Crystal; System; Method; Remark; Result
a-InGaZnO4 at a low density of 4.75 g/cm³; "H atom (of a hydroxyl; nearest O at 0.968 and 2.80 Å; its O has Zn at 2.00 Å (which has 3 O), Zn at 2.04 Å (5 O)) at interstitial H (charge -1; as a hydroxyl; nearest metals Zn at 2.5 Å, Zn at 2.5 Å, Zn at 3.2 Å, Ga at 3.6 Å and In at 3.6 Å)"; r2SCAN meta-GGA; "such values missed their lab check, which had only other elements; a learned potential made the glass; metals trap two of the electrons, and in HSE06 such forms are almost never as stable as charge +1"; "²H quadrupole coupling C_Q (eQV_zz/h) 0.302 MHz; quadrupole asymmetry parameter η 0.03"
the reaction Si2Cl6* → SiCl2SiCl3* + Cl* on Si-terminated CoSi2(111); -; rev-vdW-DF2; this method missed its lab check; "forward activation barrier from the adsorbed reactant 0.85 eV; energy of the activated complex relative to the reactant in the gas phase 0.36 eV"
decomposition of surface-bound HCOOH to surface-bound HCOO and hydrogen adatom on Cu(111); -; rev-vdW-DF2; -; "stretched O-H bond length in the TS geometry (bond breaking) 1.53 Å; magnitude of the imaginary frequency at the transition state in the rigid-slab approximation 904 1/cm; net QTAIM charge on the adsorbate in the transition state -0.52 e; ZPE(TS) − ZPE(reactant state) -0.20 eV"
bare Ru(0001); "isopropoxodimethylaluminium adsorbed on a full inhibitor layer of butanethiol (bound by BuSH → C4H9S* + ½ H2; 5.7 per nm²), less one molecule per cell,, 1.57 nm² cell, gas at 10 Pa"; transition-state theory on r2SCAN+rVV10; "not checked against measurements; with estimated vibrations"; log10 of the fractional coverage of physisorbed or chemisorbed intact molecules in equilibrium with the gas at 250 °C, not counting reactions -8.9
a free-standing (100) film of 6 cation layers cut from antipolar orthorhombic (Pbca) ZrO2; indexed on a 10.1 × 5.3 × 5.1 Å cell, with 1 × (O added as a peroxide) on each face per 27 Å² cell; r2SCAN+rVV10; "the same calculation in HSE06 missed its lab check; the k-mesh can miss a band edge"; bulk-referenced ionization potential (average of the two surfaces) 7.81 eV
pristine RuAl (110) facet; Ti atom (bonded to 4 O, and to Ru of the surface) of intact adsorbed Ti(OMe)4, surface coverage 1.00 nm⁻²; PBEsol ΔSCF on r2SCAN+rVV10 geometries; "not checked against measurements; less sure for a transition metal in a compound"; core-level Ti 2p3/2 binding-energy shift (relative to Ti bonded to 4 O in gaseous Ti(OMe)4, after adding the adsorbate-free surface's work function) -2.44 eV
Si(100)-(2×1), with one H on each dimer atom; inhibitor layer of acetic acid (bound by AcOH + H* → C2H3O2* + H2), 1.18 nm² cell; r2SCAN+rVV10; "this method missed its lab check on layers' densities and losses; this layer may not form"; "differential reaction energy per molecule between coverages of 0 and 0.8 nm⁻² -0.71 eV; differential reaction energy per molecule between coverages of 0.8 and 1.7 nm⁻² -0.77 eV; differential reaction energy per molecule between coverages of 1.7 and 2.5 nm⁻² -0.76 eV; differential reaction energy per molecule between coverages of 2.5 and 3.4 nm⁻² -0.83 eV; differential reaction energy per molecule between coverages of 3.4 and 4.2 nm⁻² -0.71 eV; differential reaction energy per molecule between coverages of 4.2 and 5.1 nm⁻² -0.75 eV"
unimolecular decomposition of SiH2(NSi2H6)(g) to SiH(NSi2H6)(g) and H(g); -; B2GP-PLYP-D3(BJ)//ωB97X-D3(BJ); not checked against measurements; bond cleavage energy at 0 K 2.31 eV
gas-phase dissociative electron attachment e⁻ + C5F12 → n-C3F7 + C2F5⁻; parent molecule: perfluoropentane; B2GP-PLYP-D3(BJ)//ωB97X-D3(BJ); not checked against measurements; thermochemical threshold Eth(0 K) 1.72 eV
hydroxylated (101) face of α-cristobalite SiO2 with 4.9 OH nm⁻² present as single silanols; band of the torsion of OH bonded to Si (one mode per cell) at the reacting site before the step O-HfCl3* + N2H4 → O-HfCl2(NHNH2)* + HCl (earlier: HfCl4 binds at O-H and loses Cl as HCl), lateral cell size 1.6 nm²; rev-vdW-DF2; such values missed their lab check in r2SCAN+rVV10; harm. freq. 501 1/cm
amorphous mixed oxide of indium, gallium and zinc in the atomic proportions 2:1:1; O atom (neighbours Ga at 1.89 Å (which has 5 O), Ga at 1.94 Å (5 O), In at 2.05 Å (6 O)), melt-quench model no. 4, without defects, 1 eV smearing, energy calibration from the experimental ZnO peak position; r2SCAN with a full core hole; "such values missed their lab check; a learned potential made the glass"; "O K-edge absorption onset at a cross section of 0.25 Mb 532.16 eV; O K-edge absorption centroid position in the 528–548 eV window 539.26 eV; oxygen K-edge absorption peak energy (1st of 3 peaks) 533.9 eV; O K-edge photoabsorption peak location (no. 2 of 3) 540.1 eV; energy of the 3rd of 3 absorption maxima at the oxygen K edge 545.4 eV"
adsorbate-free Mo(110); "Cl atom (bonded to 3 Mo of the surface; one of 3 alike) of reacted GaCl3 (split into Ga (on Mo) and 3 × Cl (on Mo)), surface coverage 0.89 nm⁻²"; r2SCAN+rVV10; other products may be lower; "shortest adsorbate–surface Cl–Mo distance 2.48 Å; largest Cl(adsorbate)–Mo(surface) bond distance 2.62 Å; z coordinate relative to the highest non-hydrogen atom of the slab without adsorbate 1.9 Å"
non-polar orthorhombic (Pbcn) HfO2 with Ce on 6.25% of the cation sites, with the dopants filling adjacent cation planes in turn, normal to the polar phase's c axis; stress-free, Hf30Ce2O64 cell; HSE06 on r2SCAN+rVV10 geometries; not checked against measurements; total energy difference with respect to the polar Pca2_1 polymorph -1.9 meV per formula unit
V_O–Cl complex near the a-HfO2/a-In2O3 interface; d_int = 5.4 Å (in a-HfO2, from interface #1); HSE06 hybrid DFT; "one site in one model; a nearby site is lower; a lower state of another sort isn't counted; a lower structure may be missing; not checked against measurements"; "dissociation energy for release of a free Cl atom, EF = E_VBM of a-In2O3 1.01 eV; dissociation energy for release of a free Cl atom, EF at midgap of a-In2O3 2.02 eV; dissociation energy for release of a free Cl atom, EF = E_CBM of a-In2O3 3.04 eV"
an O vacancy holding one H in amorphous In-Zn oxide (In:Zn = 5:1); charge +1, with H bonded to In at 1.83 Å, In at 2.31 Å, and 2.67 Å from the nearest O; r2SCAN meta-GGA; "a learned potential made the glass; this method's wavenumbers just missed their lab check"; "highest harmonic wavenumber of H 1404 1/cm; Bader charge on H -0.45 e"
TiN(100) (clean surface); "reaction [C2H5S]* + Ru(tmm)(CO)3 → [C2H5S]Ru(tmm)(CO)2* + CO (Ru(tmm)(CO)3 = tricarbonyl(trimethylenemethane)ruthenium) at a full inhibitor layer of ethanethiol (bound by EtSH → C2H5S* + ½ H2; 5.0 per nm²), less one molecule per cell,, lateral cell area: 1.78 nm²"; rev-vdW-DF2//r2SCAN+rVV10; not checked against measurements; final-state energy with products adsorbed, relative to reactants at infinite separation 0.62 eV